Compound & Symmetry & Theory & Result \\
\hline
C₂₆H₂₄CoN₂O₁₂ & P1̄ & r2SCAN+rVV10 & n(C 2p) per atom summed over filled states 2.5; mean energy of the filled carbon 2p states measured from the valence band edge -5.85 eV; n(O 2p) per atom summed over filled states 4.8; mean energy of the filled oxygen 2p states measured from the valence band edge -5.04 eV \\
Sn₃Br₅Cl & Cmmm & r2SCAN+rVV10 & n(Sn 5s) per atom summed over filled states 1.9; mean energy of the filled tin 5s states measured from the valence band edge -5.53 eV; n(Sn 5p) per atom summed over filled states 1.4; n(Br 4p) per atom summed over filled states 5.4; mean energy of the filled bromine 4p states measured from the valence band edge -2.86 eV; n(Cl 3p) per atom summed over filled states 5.4 \\
La₁₃Sc₃ & Amm2 & r²SCAN & n(La 5d) per atom summed over filled states 2.4; occupied La 5d band centre relative to E_F -0.97 eV; n(La 4f) per atom summed over filled states 0.1; occupied La 4f band centre relative to E_F -0.61 eV; n(Sc 3d) per atom summed over filled states 1.5; occupied Sc 3d band centre relative to E_F -0.72 eV \\
FeTiV₄O₁₂ & C2 & r2SCAN+U & n(O 2p) per atom summed over filled states 4.8; mean energy of the filled oxygen 2p states measured from the valence band edge -4.06 eV \\
C₁₇H₁₄BrMnN₂O₄S & P1̄ & r2SCAN+rVV10 & n(N 2p) per atom summed over filled states 3.5; mean energy of the filled nitrogen 2p states measured from the valence band edge -5.49 eV; n(H 1s) per atom summed over filled states 0.7; mean energy of the filled hydrogen 1s states measured from the valence band edge -6.16 eV; n(Mn 3d) per atom summed over filled states 5.9; mean energy of the filled manganese 3d states measured from the valence band edge -1.62 eV \\
Pb₅InBr₁₁ & C2/m & r2SCAN+rVV10 & n(Pb 6s) per atom summed over filled states 2.0; mean energy of the filled lead 6s states measured from the valence band edge -6.57 eV; n(Pb 6p) per atom summed over filled states 1.4; n(In 5s) per atom summed over filled states 2.0; mean energy of the filled indium 5s states measured from the valence band edge -2.62 eV; n(In 5p) per atom summed over filled states 0.7 \\
La₂CuGa & P4/mmm & r²SCAN & n(La 5d) per atom summed over filled states 2.3; occupied La 5d band centre relative to E_F -1.81 eV; n(La 4f) per atom summed over filled states 0.2; occupied La 4f band centre relative to E_F -1.23 eV; n(Cu 3d) per atom summed over filled states 9.7; occupied Cu 3d band centre relative to E_F -2.96 eV \\
Na₃LiNp₂Se₆ & C2/m & r2SCAN+rVV10 & n(Np 6d) per atom summed over filled states 2.3; n(Np 5f) per atom summed over filled states 3.9; mean energy of the filled neptunium 5f states measured from the valence band edge -0.70 eV; n(Se 4p) per atom summed over filled states 4.7; mean energy of the filled selenium 4p states measured from the valence band edge -1.65 eV \\
YSb₃Se₆ & P2₁/m & r2SCAN+rVV10 & n(Y 4d) per atom summed over filled states 1.8; n(Sb 5s) per atom summed over filled states 1.9; mean energy of the filled antimony 5s states measured from the valence band edge -8.66 eV; n(Sb 5p) per atom summed over filled states 2.5; n(Se 4p) per atom summed over filled states 4.5; mean energy of the filled selenium 4p states measured from the valence band edge -2.75 eV \\
La₂Ir₅B₄ & Fmmm & r²SCAN & n(B 2p) per atom summed over filled states 2.5; occupied B 2p band centre relative to E_F -4.90 eV \\
CrGeOS & Imm2 & r2SCAN+rVV10 & n(Cr 3d) per atom summed over filled states 4.6; occupied Cr 3d band centre relative to E_F -2.72 eV; n(Ge 4s) per atom summed over filled states 1.6; occupied Ge 4s band centre relative to E_F -6.88 eV; n(Ge 4p) per atom summed over filled states 1.6; occupied Ge 4p band centre relative to E_F -3.91 eV \\
Nb₅Sn₂Ge & I4/mcm & r²SCAN & n(Nb 4d) per atom summed over filled states 4.3; occupied Nb 4d band centre relative to E_F -2.21 eV; n(Sn 5s) per atom summed over filled states 1.2; occupied Sn 5s band centre relative to E_F -8.49 eV; n(Sn 5p) per atom summed over filled states 2.8; occupied Sn 5p band centre relative to E_F -3.39 eV \\
V₆Mo₅Sn & Immm & r²SCAN & n(Sn 5p) per atom summed over filled states 3.1; occupied Sn 5p band centre relative to E_F -3.81 eV \\
LaPdSbH & P3m1 & r²SCAN & n(La 5d) per atom summed over filled states 2.1; occupied La 5d band centre relative to E_F -2.59 eV; n(La 4f) per atom summed over filled states 0.2; occupied La 4f band centre relative to E_F -1.67 eV; n(Pd 4d) per atom summed over filled states 9.2; occupied Pd 4d band centre relative to E_F -3.40 eV \\
Na2PdSnF8 & P-1 & r²SCAN & n(F 2p) per atom summed over filled states 5.6; mean energy of the filled fluorine 2p states measured from the valence band edge -4.23 eV \\
UCuSn & P6₃/mmc & r²SCAN & n(U 6d) per atom summed over filled states 2.6; occupied U 6d band centre relative to E_F -2.66 eV; n(U 5f) per atom summed over filled states 3.0; occupied U 5f band centre relative to E_F -0.64 eV; n(Cu 3d) per atom summed over filled states 9.7; occupied Cu 3d band centre relative to E_F -3.26 eV \\
AlW₄S₈ & F4̄3m & r²SCAN & n(Al 3p) per atom summed over filled states 1.6; n(W 5d) per atom summed over filled states 4.9; occupied W 5d band centre relative to E_F -3.26 eV; n(S 3p) per atom summed over filled states 4.5; occupied S 3p band centre relative to E_F -4.34 eV \\
Rb₂NaAl₆F₂₁ & C2 & r²SCAN & n(Rb 4p) per atom summed over filled states 6.0; mean energy of the filled rubidium 4p states measured from the valence band edge -6.42 eV; n(Al 3p) per atom summed over filled states 0.5; mean energy of the filled aluminum 3p states measured from the valence band edge -3.68 eV; n(F 2p) per atom summed over filled states 5.7; mean energy of the filled fluorine 2p states measured from the valence band edge -1.95 eV \\
CrFeRu₂ & P4/mmm & r²SCAN & n(Cr 3d) per atom summed over filled states 4.9; occupied Cr 3d band centre relative to E_F -2.23 eV; n(Fe 3d) per atom summed over filled states 6.6; occupied Fe 3d band centre relative to E_F -3.05 eV; n(Ru 4d) per atom summed over filled states 7.3; occupied Ru 4d band centre relative to E_F -2.86 eV \\
Cu2HgF8 & P4/mcc & r²SCAN & n(Cu 3d) per atom summed over filled states 8.8; mean energy of the filled copper 3d states measured from the valence band edge -2.21 eV; n(Hg 5d) per atom summed over filled states 9.9; mean energy of the filled mercury 5d states measured from the valence band edge -3.34 eV; n(F 2p) per atom summed over filled states 5.6; mean energy of the filled fluorine 2p states measured from the valence band edge -2.39 eV \\
C₃H₁₁N₆O₃PS₂ & P1̄ & r2SCAN+rVV10 & n(C 2p) per atom summed over filled states 1.6; mean energy of the filled carbon 2p states measured from the valence band edge -6.89 eV; n(H 1s) per atom summed over filled states 0.5; mean energy of the filled hydrogen 1s states measured from the valence band edge -8.05 eV; n(P 3p) per atom summed over filled states 1.8; mean energy of the filled phosphorus 3p states measured from the valence band edge -6.04 eV \\
AlNb(PO₄)₂(SO₄) & Cc & r²SCAN & n(S 3p) per atom summed over filled states 1.2; mean energy of the filled sulfur 3p states measured from the valence band edge -7.06 eV; n(O 2p) per atom summed over filled states 5.0; mean energy of the filled oxygen 2p states measured from the valence band edge -3.25 eV \\
LiGaF4 & Cmmm & r²SCAN & n(Ga 4s) per atom summed over filled states 0.4; mean energy of the filled gallium 4s states measured from the valence band edge -5.01 eV; n(Ga 4p) per atom summed over filled states 0.6; mean energy of the filled gallium 4p states measured from the valence band edge -3.12 eV; n(F 2p) per atom summed over filled states 5.7; mean energy of the filled fluorine 2p states measured from the valence band edge -1.64 eV \\
Ba₂IrAu & P2₁/m & r²SCAN & n(Ba 5p) per atom summed over filled states 6.0; occupied Ba 5p band centre relative to E_F -14.12 eV; n(Ir 5d) per atom summed over filled states 8.3; occupied Ir 5d band centre relative to E_F -2.55 eV; n(Au 5d) per atom summed over filled states 9.8; occupied Au 5d band centre relative to E_F -4.69 eV \\
Zr₃PdPt₂ZnAl₂ & Amm2 & r²SCAN & n(Zn 3d) per atom summed over filled states 9.9; occupied Zn 3d band centre relative to E_F -7.28 eV; n(Al 3p) per atom summed over filled states 2.4; occupied Al 3p band centre relative to E_F -3.03 eV \\
C₁₆H₁₄N₂O₂S & P1̄ & r2SCAN+rVV10 & n(C 2p) per atom summed over filled states 2.7; mean energy of the filled carbon 2p states measured from the valence band edge -4.99 eV; n(H 1s) per atom summed over filled states 0.7; mean energy of the filled hydrogen 1s states measured from the valence band edge -5.22 eV; n(O 2p) per atom summed over filled states 4.4; mean energy of the filled oxygen 2p states measured from the valence band edge -4.25 eV \\
Ba₂CeGaS₅ & Cmc2₁ & r2SCAN+rVV10 & n(Ba 5p) per atom summed over filled states 6.0; mean energy of the filled barium 5p states measured from the valence band edge -13.35 eV; n(Ce 5d) per atom summed over filled states 1.8; n(Ce 4f) per atom summed over filled states 1.2; mean energy of the filled cerium 4f states measured from the valence band edge -0.34 eV; n(Ga 4s) per atom summed over filled states 1.0 \\
NaTl(SO₄)₂ & C2/m & r²SCAN & n(O 2p) per atom summed over filled states 4.9; mean energy of the filled oxygen 2p states measured from the valence band edge -2.87 eV \\
SrMn(AsO₄)₂ & C2/m & r2SCAN+U & n(Mn 3d) per atom summed over filled states 4.7; mean energy of the filled manganese 3d states measured from the valence band edge -4.08 eV; n(As 4s) per atom summed over filled states 0.5; mean energy of the filled arsenic 4s states measured from the valence band edge -8.59 eV; n(As 4p) per atom summed over filled states 1.2; mean energy of the filled arsenic 4p states measured from the valence band edge -4.71 eV \\
LaYGe₃ & Cmcm & r²SCAN & n(La 5d) per atom summed over filled states 2.1; occupied La 5d band centre relative to E_F -2.38 eV; n(La 4f) per atom summed over filled states 0.2; occupied La 4f band centre relative to E_F -1.47 eV; n(Y 4d) per atom summed over filled states 2.1; occupied Y 4d band centre relative to E_F -2.31 eV \\
Hf3RhPd2Al3 & P-62m & r²SCAN & n(Hf 5d) per atom summed over filled states 2.9; occupied Hf 5d band centre relative to E_F -2.32 eV; n(Rh 4d) per atom summed over filled states 8.4; occupied Rh 4d band centre relative to E_F -3.22 eV; n(Pd 4d) per atom summed over filled states 9.2; occupied Pd 4d band centre relative to E_F -4.14 eV \\
V₆MnFe & Pm3̄ & r²SCAN & n(V 3d) per atom summed over filled states 4.0; occupied V 3d band centre relative to E_F -1.66 eV; n(Mn 3d) per atom summed over filled states 5.7; occupied Mn 3d band centre relative to E_F -2.40 eV; n(Fe 3d) per atom summed over filled states 6.8; occupied Fe 3d band centre relative to E_F -2.41 eV \\